Calculated properties

Crystal; System; Theory; Distance from the Cu solute to the nearest Al atom [Å]; Distance from the Cu solute to the nearest Ru atom [Å]; Bader charge of solute Cu [e]; Site volume of the Cu solute from Voronoi tessellation [Å³]
Cu substituting for Ru at the Σ3 (111)[1-10] symmetric tilt grain boundary in CsCl-type RuAl; most stable site, one solute atom per 0.62 nm²; r2SCAN; 2.46; 2.46; -0.98; 13.1